Calculated properties

* NaPO$_3$ (space group R$\bar{3}$c, rhombohedral), (0001) biaxial strain, ε = +3%: GLLB-SC calculated energy gap 7.1 eV
* Ag$_5$CuSn$_2$ (space group Pmm2, orthorhombic): SevenNet-l3i5 (machine-learned potential) G$_{VRH}$ 11.91 GPa, VRH Young's modulus 34.09 GPa, Hill-averaged Poisson ratio 0.432, polycrystalline longitudinal sound velocity 3.262 km s⁻¹, speed of sound (shear waves, polycrystal) 1.131 km s⁻¹, elastic Debye temperature θ$_D$ 144.1 K
* Cs$_2$TlCoF$_6$ (space group C2/m, monoclinic): PBE+U largest on-site spin moment 3.250 μ_B
* Ca$_2$FeTaO$_6$ (space group P4/mmm, tetragonal): PBE average volume per atom 12 Å3/atom
* SiGe$_5$N$_8$ (space group Pm, monoclinic): r2SCAN average volume per atom 12 Å3/atom
* NiSi (space group Pmmn), -1.2% uniaxial strain along [010]: PBEsol first-shell Si bond distance (max.) 2.367 Å, mean transverse strain ε$_{trans}$ 0.592 %
* Ga2NAs (space group P-4m2): PBEsol crystallographic density D$_x$ 5.779 g/cm3, ⟨d$_{NN}$⟩ 2.134 Å, a 3.596 Å, cell parameter along the c axis 5.076 Å, average distance from the N site to its 4 nearest neighbors 2.056 Å
* CuAl$_3$ (space group C2/m, monoclinic): PET-OMat-S (machine-learned potential) G$_{VRH}$ 29.99 GPa, VRH Young's modulus 81.40 GPa, Hill-averaged Poisson ratio 0.357, polycrystalline longitudinal sound velocity 5.808 km s⁻¹, speed of sound (shear waves, polycrystal) 2.739 km s⁻¹, elastic Debye temperature θ$_D$ 372.1 K
* MoWTe$_4$ (space group P$\bar{6}$m2, hexagonal): rVV10 bulk modulus 40 GPa
* barium monoferrite (BaFe$_2$S$_4$): LDA calculated minimum direct energy gap 0.562 eV
* SiSe$_2$ (space group P3$_1$21, trigonal): PET-OMat-S+D3(BJ) (machine-learned potential) energy relative to the P6222 phase -189.3 meV/atom
* cubic perovskite KNiF$_3$ (space group Pm$\bar{3}$m, cubic), (001) biaxial strain, ε = -1.5%: r2SCAN maximum phonon frequency at Γ (simulation cell) 558.3 1/cm, largest on-site spin moment 1.670 μ_B, E$_{strain}$ 3.656 meV/atom, average in-plane stress (σ$_{xx}$ + σ$_{yy}$)/2 (tensile > 0) -3.159 GPa [lab value: unstrained KNiF3 (perovskite, Pm-3m): ordered moment 1.9 μB (for Ni, neutron diffraction)]
* Sr$_4$Co$_6$O$_{13}$ (space group Fmm2, orthorhombic): PBE+U net spin moment 0.0 μ_B/atom
* BeFeNi$_2$ (space group P4/mmm, tetragonal), +2.25% biaxial strain parallel to (001), zero out-of-plane strain: PET-OMat-S (machine-learned potential) E$_{strain}$ 12.72 meV/atom, average in-plane stress (σ$_{xx}$ + σ$_{yy}$)/2 (tensile > 0) 8.369 GPa
* W$_3$S$_5$Te, 2D slab: PBEsol (remark: doubtful) ionization energy 5.1 eV
* Bi$_4$PO$_4$Cl (space group C2/m, monoclinic): PBEsol average distance from the Cl site to its 22 nearest neighbors 3.611 Å
* W$_3$MoO$_{12}$ (space group I4mm, tetragonal), (100) biaxial strain, ε = -1.5%: PBE (remark: doubtful: the gap is so narrow that the bands may be inverted) electron effective mass m* 0.22 m₀
* YCuF2Cl2 (space group P4mm): r2SCAN+rVV10 average volume per atom 17 Å3/atom
* B1 BaTe, ε = -4.5% along [111], all other strain components zero: PBEsol ⟨d$_{NN}$⟩ 3.433 Å, distance from tellurium to the closest atom in its first coordination shell 3.433 Å, first-shell Te bond distance (max.) 3.433 Å
* PbS, 2D slab: LDA ionization energy 4.6 eV
* Cu (space group Fm$\bar{3}$m, cubic): PBE (remark: doubtful) elastic stiffness coefficient c$_{12}$ 124.4 GPa [lab value: C12 121.4 GPa (cubic, single crystal, 298 K)]
* In$_3$P$_2$As (space group Cm, monoclinic), (001) biaxial strain, ε = -3%: LAK calculated energy gap 1.2 eV
* Pb$_2$GeSiO$_8$ (space group P3, trigonal): PBEsol electron effective mass m* 0.52 m₀
* Li2TaNbO6 (space group R-3), -1.2% biaxial strain in the (0001) plane: PBE calculated minimum direct energy gap 3.085 eV
* Pb$_3$ZrTi$_2$O$_9$ (space group Cm, monoclinic): PBEsol formation enthalpy -2.5 eV/atom
* Sn$_2$GeSeTe$_2$ (space group P$\bar{3}$m1, trigonal), (10$\bar{1}$0) biaxial strain, ε = -1%: PET-MAD-S 1.6 (machine-learned potential) E$_{strain}$ 1.161 meV/atom, average in-plane stress (σ$_{xx}$ + σ$_{yy}$)/2 (tensile > 0) -0.683 GPa
* wurtzite SiGe (space group P63mc), -3.6% uniaxial strain along [0001]: LDA E$_{strain}$ 17.34 meV/atom, axial stress under uniaxial loading (tensile positive) -7.622 GPa
* ordered In₀.₅Ga₀.₅AlO₃ (space group R3): PBE+D3(BJ) (remark: doubtful: it includes the strain energy of another functional's geometry) formation enthalpy -2.4 eV/atom
* hexagonal ZnTe (space group P6$_3$mc, hexagonal), (0001) biaxial strain, ε = +1.6%: bond-order (force field) E$_{strain}$ 4.089 meV/atom, average in-plane stress (σ$_{xx}$ + σ$_{yy}$)/2 (tensile > 0) 1.446 GPa
* BaFe$_2$TiO$_6$ (space group R3, rhombohedral), ε = +2% along [0001], all other strain components zero: HSEsol calculated energy gap 2.9 eV
* Mo2Se3Te (space group Pmm2), -2.25% biaxial strain in the (010) plane, other dimensions held: PBE+D3(BJ) hole effective mass m$_h$* harmonically averaged over directions 0.620 m₀, E$_{strain}$ 14.75 meV/atom, average in-plane stress (σ$_{xx}$ + σ$_{yy}$)/2 (tensile > 0) -5.112 GPa
* AlB$_3$N$_4$ (space group Imm2, orthorhombic), at 2 GPa: GFN1-xTB (tight binding) (remark: doubtful: it relaxed to a cell whose proportions differ from the given one's by over 8%) average volume per atom 10 Å3/atom